Computed values

Zn substituting for Ti at the (113) twin boundary in C54 TiSi₂, 1.4 solute atoms per nm², with a the shortest axis and c the longest by r2SCAN + Landauer transport (remark: this method missed its lab check on pure metals' clean boundaries; may not be converged) -> excess specific resistance relative to the clean boundary 0.22 fΩ m², RA product 1.89 fΩ m², R̄ 53.2 %, specific Landauer conductance (per unit area) 0.2810 ×10¹⁵ S/m²